First-principles data

compound & space group & case & functional & calculated band gap Eg [eV] \\
\hline
Zn2InAl2 & - & (100) film, thickness ≈ 10 Å, indices referred to the ordered cell & AM05 & 0.00 \\
Ag3ScAl2O6 & C2/m & - & HISS & 3.66 \\
MgZnBiSbN4 & Pc, monoclinic & - & HSE06 hybrid DFT & 1.55 \\
CoNiSi(110) & Pnma, orthorhombic & 7.3 Å thick film & HSE06 hybrid DFT & 0.00 \\
PbCaZnS3 & Cmcm, orthorhombic & - & WC & 1.95 \\
LaH2I & P-3m1, trigonal & sheet, number of layers: 1 & HSE06+D3 & 3.07 \\
MgHf4N5 & - & (001) film, ≈9-Å-thick layer, film plane {100} in the underlying cubic frame, outermost Mg exchanged for Ca & HSE06 hybrid DFT & 0.00 \\
half-Heusler TiIrAs(110) & - & 6.2 Å thick film & r2SCAN+SOC & 0.00 \\